{"compound": "Cu2As2O2SSe", "space_group": "P4mm", "method": "r2SCAN+D3(BJ)", "volume [Å³ per atom]": 13.9}
{"compound": "Mo2SSe3", "space_group": "Cm", "system": "at 1.5 GPa", "method": "r2SCAN+rVV10", "lattice constant a [Å]": 11.74, "lattice constant b [Å]": 6.499, "lattice constant c [Å]": 8.534, "density [g/cm³]": 6.377, "mean distance to the nearest neighbour [Å]": 2.476, "shortest distance from Se to its first shell of neighbours [Å]": 2.484}
{"compound": "C₈H₂₈F₁₀N₄O₂Ti₂", "space_group": "P2₁/c", "method": "LC-ωPBE", "remark": "not the ground state", "computed smallest direct gap [eV]": 7.511, "largest spin moment on one atom [μB]": 0.000}
{"compound": "ordered MgMnS₁.₅Se₀.₅", "space_group": "Cm", "method": "r2SCAN meta-GGA", "volume [Å³ per atom]": 22.9}
{"compound": "NbO", "space_group": "Pm3̄m", "system": "uniaxial strain ε = +0.75% along [111]", "method": "GGA-PBEsol", "density of states within about 0.2 eV of the Fermi level [states/eV per atom]": 0.377, "energy relative to the unstrained cell [meV/atom]": 0.611, "uniaxial stress, positive in tension [GPa]": 2.238}
{"compound": "C28H14I2N4", "space_group": "P-1", "method": "HSE06+D3(BJ)", "computed smallest direct gap [eV]": 0.328}
{"compound": "ordered MgS₀.₅Se₀.₅", "space_group": "Pmmn", "method": "r2SCAN meta-GGA", "formation energy [eV per atom]": -1.56}
{"compound": "Hf₂S₂Se₄Ta", "space_group": "P3m1", "system": "uniaxial strain ε = +1.6% along [0001]", "method": "r2SCAN+rVV10", "lattice constant a [Å]": 3.623, "lattice constant c [Å]": 18.64, "density [g/cm³]": 7.197, "mean distance to the nearest neighbour [Å]": 2.587, "shortest distance from S to its first shell of neighbours [Å]": 2.511, "longest distance from S to its first shell of neighbours [Å]": 2.526}
{"compound": "Pd₂Ta₅", "space_group": "I4/mmm", "system": "uniaxial strain ε = +3.6% along [100]", "method": "WC", "density of states within about 0.2 eV of the Fermi level [states/eV per atom]": 0.888}
{"compound": "Zr2MnIr2CuAl2", "space_group": "Fmm2", "system": "+2.25% biaxial strain in the (100) plane", "method": "r2SCAN meta-GGA", "lattice constant a [Å]": 8.554, "lattice constant b [Å]": 8.993, "lattice constant c [Å]": 12.95, "density [g/cm³]": 9.862, "mean distance to the nearest neighbour [Å]": 2.647, "shortest distance from Ir to its first shell of neighbours [Å]": 2.660}
{"compound": "Al₆Co₈InSi", "space_group": "Fmmm", "system": "without spin polarization", "method": "mBEEF", "computed band gap [eV]": 0.00}
{"compound": "Sb₂Sc₃Te", "space_group": "P6₃/mmc", "system": "uniaxial strain ε = +1% along [11̄00]", "method": "MACE-MPA-0 (machine-learned potential)", "energy relative to the unstrained cell [meV/atom]": 0.639, "uniaxial stress, positive in tension [GPa]": 0.795}
{"compound": "IN₃Pb", "space_group": "P2₁/m", "method": "PET-OMAD-S (machine-learned potential)", "shear modulus (Hill average) [GPa]": 10.88, "Young's modulus (Hill average) [GPa]": 29.07, "Poisson's ratio (Hill average)": 0.336, "longitudinal speed of sound in a polycrystal [km/s]": 2.644, "transverse speed of sound in a polycrystal [km/s]": 1.313, "elastic Debye temperature [K]": 162.2}
{"compound": "Al₂Pd", "space_group": "Fm3̄m", "method": "vdW-DF3-opt1", "bulk modulus [GPa]": 116}
{"compound": "As₂In₇P₅", "space_group": "I4̄m2", "system": "+4.5% biaxial strain parallel to (100)", "method": "r2SCAN meta-GGA", "lattice constant c [Å]": 43.57, "density [g/cm³]": 4.659, "mean distance to the nearest neighbour [Å]": 2.612, "shortest distance from P to its first shell of neighbours [Å]": 2.593, "longest distance from P to its first shell of neighbours [Å]": 2.654, "strain normal to the (100) plane [%]": -2.487}
{"compound": "Cd4MnPd5", "space_group": "P4/mmm", "method": "GGA-PBEsol", "remark": "not the ground state", "volume [Å³ per atom]": 16.0}